actinium iodide (AcI3) [No. 63] by r2SCAN+D4 => volume 41.6 Å³/atom